Calculated properties

| Formula | Space group | Case | Method | Result |
|---|---|---|---|---|
| Li3NbS2Se2 | Cmm2 | - | r²SCAN | electron band mass 1.77 m0 |
| Mg2PN3 | Cmc21 | -0.75% uniaxial strain along [001] | N12 | onset energy of strong light absorption (abs. coeff. 10/μm) 5.229 eV; R at 589 nm 12.68 %; index of refraction n for 589 nm light 2.106; absorption index k at 589 nm 0.000; index of refraction n for 193 nm light 2.748; absorption index k at 193 nm 0.858 |
| In₃GaAl₂As₆ | Cm | +2.4% biaxial (001) strain at constant perpendicular cell length | PBEsol | onset energy of strong light absorption (abs. coeff. 10/μm) 1.567 eV; R at 589 nm 42.94 %; index of refraction n for 589 nm light 3.945; absorption index k at 589 nm 1.790; index of refraction n for 193 nm light 0.963; absorption index k at 193 nm 2.305 |
| Y₃ScO₆ | R3 | - | PBEsol | calculated min. direct gap 4.626 eV |
| C₂I₄O₂Pt₂ | C2/c | external pressure of 6 GPa | rVV10 | V/N 22.6 Å³ per atom |
| SnZn₂SeTe₂ | P3m1 | - | r²SCAN | ΔEf -0.40 eV per atom |
| RuNi5Cu2 | P-6m2 | at 2.5 GPa | SOGGA | density of states within about 0.2 eV of the Fermi energy 1.617 states/eV per atom; spin polarisation near the Fermi level -62.64 %; maximum local spin moment 0.637 Bohr magnetons |
| Hf₂Ru | I4/mmm | - | PBEsol+DMFT | largest paramagnetic-state d-shell local moment at long times 0.086 Bohr magnetons; instantaneous d-shell moment (maximum over sites) 1.458 Bohr magnetons; quasiparticle mass renormalization 1.041 |